| crystal | system | method | remark | result |
|---|---|---|---|---|
| Cl elimination from adsorbed SiH3Cl to adsorbed SiH3 on Si-terminated PtSi(011) (lattice axes b < a < c) carrying 15.8 preadsorbed Si/nm² | 1.58 nm² cell | r2SCAN+rVV10//rev-vdW-DF2 | not checked against measurements; the surface itself rearranges; the layer rearranges into a lower form than its reference; the search may have missed a lower arrangement of the layer | reaction energy (each species adsorbed separately) -1.19 eV |
| the reaction Al(CH3)3* → Al(CH3)2* + CH3* on Al-terminated RuAl(100) precovered with 2.5 acac per nm² | 1.61 nm² cell, acac: acetylacetonate | r2SCAN+rVV10//rev-vdW-DF2 | this method puts whole depositions too far uphill | reaction energy (each species adsorbed separately) 0.28 eV |
| the reaction Al(MeCp)(CH3)2* → Al(CH3)2* + (MeCp)* on Al-terminated D023-ZrAl3(110) | - | optB88-vdW//rev-vdW-DF2 | this method puts whole depositions too far uphill | reaction energy (each species adsorbed separately) -0.21 eV |
| *N2H4 → *NH2NH + *H on CO*-precovered Mo(110), 7.1 CO* nm⁻² | 1.12 nm² cell | rev-vdW-DF2 | not checked against measurements | reaction energy (each species adsorbed separately) -0.75 eV |
| Co–NO bond cleavage in adsorbed Co(NO), giving Co* + NO*, on Co/Si-terminated CoSi2(110) | - | r2SCAN+rVV10//rev-vdW-DF2 | this method puts whole depositions too far uphill | reaction energy (each species adsorbed separately) -0.44 eV |
| SiO2 (amorphous, densified) | reaction Si-O + H2 → Si-H + H-O of one molecule with one Si-O bond, at one 1.65 Å bond picked for a low product, with the attacked Si bonded to 4 O, and the leaving O to 2 Si at an angle of 124° to the bond | rev-vdW-DF2 on r2SCAN+rVV10 geometries | the same calculation in r2SCAN+rVV10 missed its lab check on reaction energies; the glass is a bond-switching model | reaction energy (from the free gas and the empty glass, negative if favourable) 0.28 eV |
| H2* dissociation to 2 H* on Al3Ta(110) (Al-terminated, 15.8 Ta/nm² precoverage) | 1.4 nm² cell | optB88-vdW//rev-vdW-DF2 | not checked against measurements; an adsorbed state may be short-lived; it may split as it lands | reaction energy (each species adsorbed separately) -1.82 eV |
| the reaction HCOOH* → HCO* + OH* on Ir(211) precovered with 12.8 F per nm² | 1.09 nm² cell | optB88-vdW//rev-vdW-DF2 | not checked against measurements; the layer rearranges into a higher form than its reference, and a lower one may exist | reaction energy (each species adsorbed separately) 1.05 eV |
| Al(CH3CH(CH2)CH3)Cl2* → Al(CH3CH(CH2)CH3)Cl* + Cl* on the Al-terminated NiAl(100) surface | - | RPBE//rev-vdW-DF2 | this method puts whole depositions too far uphill | reaction energy (each species adsorbed separately) -0.04 eV |
| amorphous Al2SiO5 | reaction Al-O + HBr → Al-Br + H-O of one molecule with one Al-O bond, mean over 3 typical bonds | PBE0-D3(BJ) on r2SCAN+rVV10 geometries | the same calculation in r2SCAN+rVV10 missed its lab check on reaction energies; a learned potential made the glass; the search is unsure in glasses with a metal; many such bonds gave no path; at some sites the attacked bond doesn't fully break; at some sites the search may have missed a lower form | reaction energy (from the free gas and the empty glass, negative if favourable) 1.01 eV |
| reaction Al(CH3CH(CH2)CH3)3Cl* + NiCl* → Al(CH3CH(CH2)CH3)2Cl* + Ni(CH3CH(CH2)CH3)Cl* on Al-terminated Ni2Al3(10-11) | - | rev-vdW-DF2 | this method puts whole depositions too far uphill | reaction energy (each species adsorbed separately) -0.53 eV |
| Hf2Si2O5N2 (amorphous) | reaction Si-N + HBr → Si-Br + H-N of one molecule with one Si-N bond, at one 1.78 Å bond picked for a low transition state, with the attacked Si bonded to 2 O and 2 N, and the leaving N to 1 Si and 3 Hf at angles of 98°, 112° and 136° to the bond | r2SCAN on r2SCAN+rVV10 geometries | the same calculation in r2SCAN+rVV10 missed its lab check on reaction energies; a learned potential made the glass; other bonds change too; the search is unsure in glasses with a metal | reaction energy (from the free gas and the empty glass, negative if favourable) 0.56 eV |
| step CHCHC* → CHC* + CH* on the (001) surface of η2-CuAl (b < c < a) with Al/Cu termination | - | optB88-vdW//rev-vdW-DF2 | not checked against measurements | reaction energy (each species adsorbed separately) 0.40 eV |
| amorphous hydrogenated silicon carbide (a-SiC:H) containing 42 at.% hydrogen (Si40C44H60 model) | reaction Si-Si + H2S → Si-SH + H-Si of one molecule with one Si-Si bond, at one 2.4 Å bond picked for a low transition state, with the attacked Si bonded to 3 C and 1 Si, and the leaving Si to 3 C and 1 Si at angles of 96°, 101° and 118° to the bond | PBE0-D3(BJ) on r2SCAN+rVV10 geometries | the same calculation in r2SCAN+rVV10 missed its lab check on reaction energies; the glass is a bond-switching model; other bonds change too | reaction energy (from the free gas and the empty glass, negative if favourable) 0.21 eV |
| reaction Rh(hfac)(CO)* → Rh(hfac)* + CO* on Rh(100) | hfac: hexafluoroacetylacetonate | optB88-vdW//rev-vdW-DF2 | this method puts whole depositions too far uphill; a bond is so stretched that an adsorbate may be little more than its pieces | reaction energy (each species adsorbed separately) 0.27 eV |
| decomposition of chemisorbed or physisorbed SiHI to surface-bound SiI and H on Si/Ti-terminated Ti5Si3(0001) | - | RPBE//rev-vdW-DF2 | not checked against measurements; the program warned about an electronic state | reaction energy (each species adsorbed separately) -0.52 eV |
| Si3H8(ad) → SiH3SiHSiH3(ad) + H(ad) on Ni/Si-terminated NiSi(111) precovered with 6.9 × 10¹⁴ Cl atoms/cm² | 1.16 nm² cell | rev-vdW-DF2 | not checked against measurements; an adsorbed state may be short-lived; the layer rearranges into a higher form than its reference, and a lower one may exist | reaction energy (each species adsorbed separately) -0.04 eV |
| transformation of [CH3][N]1[Si]2[N]([CH3])[C]12[CH3]* to cyclo[C(CH3)(NCH3)N(CH3)Si]* on a Ni(111) slab | - | RPBE//rev-vdW-DF2 | not checked against measurements; a bond is so stretched that an adsorbate may be little more than its pieces | reaction energy (each species adsorbed separately) 1.54 eV |
| cyclo[CH2CH2CH2CH2CH2]* → cyclo[CH2CH2CH2CH2CH]* + H* step on C54-TiSi2(131) (Si/Ti termination, axes a < b < c) | - | RPBE//rev-vdW-DF2 | not checked against measurements | reaction energy (each species adsorbed separately) 0.54 eV |
| the reaction Si3H8* → SiH3SiHSiH3* + H* on Si-terminated MnP-type RhSi(011) (axes b < a < c) precovered with 12.6 Si per nm² | 1.58 nm² cell | optB88-vdW//rev-vdW-DF2 | not checked against measurements; the search may have missed a lower arrangement of the layer | reaction energy (each species adsorbed separately) -0.79 eV |
| hydrogenated a-SiCN containing 21 atom % H (Si46N32C26H28 supercell) | reaction Si-H + H2 → Si-H + H2 of one molecule with one Si-H bond, lowest found in a search over such bonds | rev-vdW-DF2 on r2SCAN+rVV10 geometries | the same calculation in r2SCAN+rVV10 missed its lab check on reaction energies; the glass is a bond-switching model; this glass's gap and easiest reactions may be those of defects; an exchange, so it measures only a rearrangement of the glass | reaction energy (from the free gas and the empty glass, with the by-product removed to the gas, negative if favourable) 0.00 eV |
| the reaction AlH2(iPr-amd)* → AlH2* + iPr-amd* on Al/Cu-terminated θ-CuAl2(101) | iPr-amd: N,N'-diisopropylacetamidinate | rev-vdW-DF2 | this method puts whole depositions too far uphill | reaction energy (each species adsorbed separately) 0.20 eV |
| the reaction Si(CH3)2(OC(CH3)(CHC(CH3)(O)))* → acac* + Si(CH3)2* on Cu(111) | acac: acetylacetonate | optB88-vdW//rev-vdW-DF2 | not checked against measurements | reaction energy (each species adsorbed separately) 0.80 eV |
| otherwise clean AlN(10-10) | reaction H* + H* → H2(g) (recombinative desorption) at two top atoms that face each other across a trough (Al-H and N-H), 1.23 nm² cell | ωB97M-V//r2SCAN+rVV10 | not checked against measurements | reaction energy (to the separated products) 1.41 eV; reaction energy (to the adsorbed products, before desorption) 1.15 eV; desorption energy of the gaseous product 0.26 eV |